DFT results

Crystal	Symmetry	System	Theory	Remark	Result
Ge–O bond cleavage in GeH2(SiH3)-OH (a cluster model of SiGe) by HF in aqueous solution	-	3 additional explicit H₂O, etchant at 1 mol L⁻¹, associative reaction path	LC-ωPBE-D3(BJ)/SMD//B3LYP-D4	this method missed its lab check; no saddle was found, so a constrained structure stands in for it	Gibbs energy at 25 °C of the second transition state, where the germanium–oxygen bond breaks, referenced to infinitely separated reactants 16.0 kJ/mol
In-Zn-O in the amorphous phase (In:Zn at. ratio 1:1)	-	O atom (bonded to 1 In and 2 Zn at 1.96 to 2.03 Å), defect-free, melt-quenched sample 1	LAK on r²SCAN geometries	such values missed their lab check; a learned potential made the glass; the sign means little, as η is near 1	¹⁷O quadrupolar coupling constant C_Q 2.78 MHz
HfO2:Zr in the polar orthorhombic phase at 75% cation substitution, the dopants filling adjacent (010) cation planes in turn	-	Zr24Hf8O64 cell at zero stress, most favorable ferroelectric switching path found without constraints in 32 formula units	r²SCAN+rVV10	-	V/N_cation at the transition state 33.72 Å³; calculated E_gap (at the transition state) 4.66 eV
fluorinated rutile SnO2(110), with 4.7 terminal F and 4.7 bridging F per nm², after replacing 1.6 O per nm² by 2 F each	-	reaction O(surface) + F2(g) → 2 F(surface) + 1/2 O2(g), 1.29 nm² cell	RPBE//r²SCAN+rVV10	not checked against measurements; a rebuilt layer, which a real surface needn't reach; sensitive to the slab's thickness	mean energy of reaction for building up this coverage from zero -2.92 eV
In-Zn-O in the amorphous phase (In:Zn at. ratio 1:3)	-	O atom (bonded to 1 In and 4 Zn; 2.79 Å from the defect) at an O vacancy holding two H (charge 0; as two H on metals; the missing O was bonded to 1 In and 3 Zn; nearest metals Zn at 1.9 Å, Zn at 2.1 Å, Zn at 2.2 Å, In at 2.3 Å and Zn at 3.0 Å)	r2SCAN	such values missed their lab check; a learned potential made the glass; the sign means little, as η is near 1	¹⁷O quadrupolar coupling constant C_Q 1.76 MHz; asymmetry parameter of the nuclear quadrupole interaction 0.95
C in place of one Ni atom in the top plane of the ferromagnetic Ni(100) surface	-	C relaxes off the site	rev-vdW-DF2	this method missed its lab check on pure metals	substitution energy with C referenced to gas-phase CH4 minus 2 H2 and Ni to ferromagnetic bulk Ni 1.75 eV; E_segr from a like site at 5.2 Å depth to this site (negative if exothermic) -1.28 eV
bare (110) face of tungsten	-	reaction HfCp(NMe2)3 → C11H22HfN3* + H* (by C-H scission; HfCp(NMe2)3 = (cyclopentadienyl)tris(dimethylamido)hafnium) at a full inhibitor layer of trimethylamine (bound by NMe3 → C3H8N* + ½ H2; 3.4 per nm²), less one molecule per cell,, 1.48 nm² periodic slab model	rev-vdW-DF2//r²SCAN+rVV10	not checked against measurements	E_TS − E(separated reactants) 0.06 eV; barrier height measured from the adsorbed state 0.98 eV; increase in TS energy caused by the inhibitor, relative to the uninhibited surface, each at its best site 2.73 eV; ΔE, separated reactants → adsorbed products -0.56 eV
nickel monoaluminide (NiAl)	No. 221	titanium atom occupying a nickel lattice site (TiNi)	RPBE + defect scattering theory	not checked against measurements; it's magnetic in only some functionals	specific residual resistivity (dilute limit) 18.7 μΩ cm per at.%
WC	P-6m2	free-standing 0.43 nm thick (0001) film, 3 atomic layers, both faces W-terminated	r2SCAN	-	Fermi-level DOS per atom 0.180 states/(eV atom)
the reaction cyclo[CCCCHCHCH]* → CCHCHCHCC* on Ir(211)	-	-	rev-vdW-DF2	-	length of the breaking C-C bond at the TS 1.81 angstrom; magnitude of the TS imaginary frequency with the slab atoms held fixed 272 cm-1; transition-state net Bader charge of the adsorbate -0.72 e; ZPE difference between transition state and initial state -0.08 eV
HfZrO4	Cmmm	Al on Zr's site	r2SCAN	-	Bader charge of the Al atom in charge state +1 2.60 e; Bader charge of the Al atom in charge state -1 2.60 e
single F-for-O substitution in a low-density model of amorphous InGaZnO4 at 5.24 g/cm³	-	O site originally coordinated by Ga (1.82 Å) and two In (2.15 and 2.19 Å)	r2SCAN	a learned potential made the glass; not checked against measurements; one site in one model; in a larger cell the conduction band may take its electrons; includes a lasting rearrangement of the glass	transition level (+1/−1) below E_c -0.79 eV
wurtzite aluminium nitride	No. 186	gold atom occupying an aluminum lattice site (AuAl)	r2SCAN	the spin is unsure	unpaired-spin count for q = +2 2; unpaired-spin count for q = +1 3; unpaired-spin count for q = 0 2; unpaired-spin count for q = -1 1; unpaired-spin count for q = -2 0.0; m_loc(Au), q = +2, PAW-sphere projection 0.46 μB
Si–O bond cleavage in Si(OH)F2-OSiH3 (a cluster model of SiO2) by H3PO4 in aqueous solution	-	3 additional explicit H₂O, etchant at 1 mol L⁻¹, associative reaction path	r²SCAN-D4/SMD//B3LYP-D4	this method missed its lab check	Gibbs free energy of association of the separated reactants into the reactant complex at 25 °C 4.9 kJ/mol; Gibbs free energy of the first transition state (Si-O bond formation) relative to the separated reactants at 25 °C 31.5 kJ/mol; G_rel of the 1st intermediate (adduct, T = 25 °C, referenced to separated reactants) 22.0 kJ/mol; ΔG(IM2) relative to isolated reactants (adduct, T = 25 °C) 40.9 kJ/mol; Gibbs energy ΔG of the Si–O bond-breaking transition state TS3 at 25 °C referenced to infinitely separated reactants 44.2 kJ/mol; Gibbs free energy change from the separated reactants to the product complex at 25 °C 31.8 kJ/mol
amorphous In-Ga-Zn-O (In:Ga:Zn = 1:3:6)	-	Zn atom (bonded to 4 O at 1.93 to 1.99 Å), defect-free, melt-quenched sample 2	HSE06 on r²SCAN geometries	such values missed their lab check; a learned potential made the glass	zinc-67 quadrupolar coupling C_Q 17.4 MHz
isolated neutral Nb–Tc diatomic system	-	lowest-lying state found, central collision (b = 0), energy in the centre-of-mass frame	scalar-relativistic ωB97M-V	not checked against measurements	minimum interatomic separation R_min in a collision at 1 eV 1.592 angstrom; minimum interatomic separation R_min in a collision at 3 eV 1.549 angstrom; minimum interatomic separation R_min in a collision at 10 eV 1.453 angstrom; minimum interatomic separation R_min in a collision at 30 eV 1.310 angstrom; minimum interatomic separation R_min in a collision at 100 eV 1.104 angstrom; minimum interatomic separation R_min in a collision at 300 eV 0.901 angstrom
Si3Ge (P-4m2) doped with aluminum to 3.8×10²⁰ cm⁻³ (3.12% of the germanium sites)	-	long-range-ordered alloy, regularly spaced neutral dopants, constrained to the pristine r2SCAN cell, no SO coupling	TASK on r²SCAN geometries	not checked against measurements	ΔE_VBM (doped minus undoped, host cores aligned) 0.073 eV; valence-band-edge spectral weight after doping 95 %; Al character of the VBM 1.7 %; CBM energy of the doped crystal relative to the pristine CBM, after alignment at the host cores 0.039 eV; spectral weight retained by the conduction band edge 98 %; Al contribution to the conduction band minimum 0.4 %
TiSi2	Cmcm	Ti on Si's site, the 4c Si site whose nearest neighbor is Si at 2.51 Å	r2SCAN	-	relaxation volume V_rel calculated with a supercell of 216 lattice sites 6.0 Å³; distance from the point-defect atom to the closest silicon atom 2.56 angstrom; Bader charge on the Ti point-defect atom 1.12 e
Si(110) covered with hydrogen except at the reacting site	-	band of the Si-H stretch of SiH bonded to three Si (2 modes per cell) at the reacting site before the step SiH3* → SiH* + H2(g) (at two bonded surface atoms (Si-SiH3 and Si-H)), slab model with a cell area of 1.3 nm²	PBEsol	-	average length of the bonds undergoing the stretching vibration 1.508 angstrom
tetragonal lead titanium oxide	-	interstitial aluminum atom (Al_i)	r2SCAN	-	Bader charge of the Al atom in charge state +3 2.53 e
cyclo[CH(SiH2)CHCHCHCH]/TaSi2(10-12) adsorption system (Si-terminated surface)	-	-	rev-vdW-DF2	-	Si-C bond length of the adsorbed species 1.94 angstrom; d_max(C-C) within the adsorbate 1.55 angstrom
hcp Ru(11-20) with one surface Ru vacancy per cell	-	80 Å² surface supercell	r2SCAN	not checked against measurements	k∥-conserving fraction of electron reflection 0.61; interband share of electron reflection 0.53
hydroxylated anatase TiO2(001) (4.7 terminal OH nm⁻²)	-	reaction O-H* + SiMe3(NMe2) → O-SiMe3* + HNMe2 (first ligand exchange), 1.28 nm² simulation cell	HSE06-D3(BJ)//r²SCAN+rVV10	r2SCAN+rVV10 missed its lab check on barriers; a barrierless path may exist; a higher saddle may lie on the way; a lower path may exist; the saddle covers only a later part of the step	E_a (relative to an intermediate) 0.86 eV; saddle-point energy relative to the separated reactants -0.48 eV; reverse activation barrier measured from the adsorbed final state 1.12 eV
hafnon (hafnium orthosilicate)	-	vacant silicon site (VSi), charge 0, spin 1, about C1 symmetry, nucleus: O with 1 O at 1.21 Å and 2 Hf at 2.39 to 2.64 Å, 1.21 Å from the atom with the most spin	r²SCAN on HSE06 geometries	a lower, rearranged state exists; the state is in doubt; in a test radical the isotropic part was over 25% off the all-electron value	¹⁷O isotropic hyperfine coupling constant -43.1 MHz; ¹⁷O axial hyperfine parameter b with A∥ = a + 2b 33.9 MHz
N on O's site in amorphous In-Ga-Zn oxide (In:Ga:Zn = 5:1:6)	-	at an O site originally bonded to Ga at 1.82 Å, Zn at 1.85 Å, In at 2.06 Å	DD-PBE0	a learned potential made the glass; not checked against measurements, and a related check on crystals missed; one site in one model	transition level (+1/−1) below E_c 0.78 eV; transition level (+1/−1) above E_v 1.94 eV
gas-phase dissociative electron attachment e⁻ + MoCpCl → MoCp + Cl⁻	-	-	ωB97M-V//ωB97X-D3(BJ)	not checked against measurements	minimum energy thermochemically required for the reaction at 0 K 1.72 eV
protonolysis reaction WF6 + HN(CH3)2 → W(N(CH3)2)F5 + HF in the gas phase	-	-	ωB97X-D3(BJ)	-	activation entropy at 298 K and 1 bar relative to the separated reactants on the singlet surface -162.0 J/(mol K); zero-point energy correction to the activation enthalpy from separated reactants (singlet pathway) 1.1 kJ/mol
rock salt Zn0.67Mg0.33O with uncompensated vacancies on 6.25% of the O sites	-	unstressed, disorder represented by a single Zn32Mg16O45 quasirandom cell	PBEsol	the same calculation in HSE06 missed its lab check	calculated E_gap (counting any defect levels) 0.77 eV
bond-breaking step Al(CH3CH(CH2)CH3)F2_ads → Al(CH3CH(CH2)CH3)F_ads + F_ads on the Al/Rh-terminated RhAl(110) slab	-	-	harmonic transition-state theory on r²SCAN+rVV10//rev-vdW-DF2	the same calculation in rev-vdW-DF2 missed its lab check on barriers	decadic logarithm of the forward rate coefficient in s⁻¹ at 200 °C 6.0; decadic logarithm of the forward rate coefficient in s⁻¹ at 300 °C 7.3; decadic logarithm of the forward rate coefficient in s⁻¹ at 400 °C 8.2; log10 of the reverse rate constant in s⁻¹ at 300 °C, per site at unit coverages 12.1; common logarithm of the reaction probability per molecule striking the surface from the gas at 300 °C 0.0
amorphous In3GaZn2O8 with an amorphous HfO2 overlayer	-	Hf atom (bonded to 8 O at 2.01 to 2.80 Å; 2.2 Å into the amorphous HfO2 from the interface) in a stack	r²SCAN ΔSCF on HSE06 geometries	atoms' shifts narrowly missed their lab check; one small model of the interface; the frozen core made Hf's shifts 21% too large in test molecules	Hf 4f binding energy shift relative to the average inside the amorphous HfO2 -0.42 eV
adsorbed CF4 on bare Rh(111)	-	molecular adsorbate, areal density 1.01 nm⁻²	r²SCAN+rVV10	this method missed its lab check	adsorption energy (negative if bound) -0.27 eV
4H-SiC (P63mc) doped with antimony to 1.0×10²¹ cm⁻³ (2.08% of the carbon sites)	-	periodic array of neutral dopants, site beside 4 Si (hexagonal), at the undoped r2SCAN lattice, site symmetry 3m	r2SCAN	the same calculation in HSE06 missed its lab check; another form is close in energy, and other methods may prefer it	spin-orbit correction to the optical effective mass m*_opt in a rigid-band model of the pristine host at equal electron density 0.0 %